Simulation summary

- 4H-SiC in P63mc, Zn on Si's site, 4H polytype, charge 0, spin 1, on the hexagonal site of Si, about Cs symmetry, nucleus: Si with 4 C at 1.85 to 1.89 Å, 1.85 Å from the atom with the most spin, mean of 2 alike: PBEsol on HSE06 geometries (remark: the isotropic part lacks core polarization) ²⁹Si Fermi contact term 5.80 MHz, anisotropic part b of the silicon-29 hyperfine interaction (where A∥ = a + 2b) -0.44 MHz
- zinc-blende SiGe in #216, vacancy-phosphorus pair (v_Si–P_Si), an ordered alloy, charge 0, spin 1/2, about C1 symmetry, nucleus: Si with 4 Ge at 2.39 to 2.42 Å, 5.91 Å from the atom with the most spin: PBEsol on HSE06 geometries (remark: the ground state is unsure; the isotropic part lacks core polarization) ²⁹Si Fermi contact term -13.1 MHz, anisotropic part b of the silicon-29 hyperfine interaction (where A∥ = a + 2b) -3.97 MHz
- diamond cubic Si, substitutional platinum (Pt_Si), charge -1, spin 1/2, about C1 symmetry, nucleus: Si with 1 Pt at 2.31 Å and 3 Si at 2.31 to 2.41 Å, 2.31 Å from the atom with the most spin: r²SCAN on HSE06 geometries (remark: not the lowest state that a search found; the ground state is unsure; rough, as it's sensitive to the k-mesh; the isotropic part lacks core polarization) ²⁹Si Fermi contact term 34.5 MHz, anisotropic part b of the silicon-29 hyperfine interaction (where A∥ = a + 2b) 2.68 MHz
- beta-Si₃N₄, substitutional platinum on the silicon site (Pt_Si), charge -1, spin 1/2, about C1 symmetry, nucleus: Si with 4 N at 1.66 to 1.74 Å, 3.11 Å from the atom with the most spin: HSE (remark: the isotropic part lacks core polarization) ²⁹Si Fermi contact term -5.71 MHz, anisotropic part b of the silicon-29 hyperfine interaction (where A∥ = a + 2b) -0.91 MHz